Calculated properties

Q: What does LDA give for a neutral S-site vacancy (VS) (site 3 of 3) in NbWS3Se (P3m1) (biaxial ε_∥ = +2% on (0001), 24 atoms/cell) (remark: doubtful)?
A: The density of states within about 0.4 eV of the Fermi level is 0.476 states/eV per atom.

Task: estimate the PBE result for a substitutional Fe impurity at the Pd site (FePd) in LiPd2Cu (Fm-3m) (sublattice concentration 1/16).
Answer: density of states within about 0.4 eV of the Fermi level 0.534 states/eV per atom, spin polarisation near the Fermi level -29.42 %, net spin moment of the cell 3.925 μB and largest spin moment on one atom 3.190 μB

Q: What does r²SCAN give for a neutral Si-site vacancy (VSi) in CaF2-type CoSi2 (cell size N_atoms = 48)?
A: The density of states within about 0.4 eV of the Fermi level is 0.397 states/eV per atom.

Task: estimate the PBE+D3(BJ) result for InBP2 (R3m).
Answer: density of states within about 0.4 eV of the Fermi level 0.091 states/eV per atom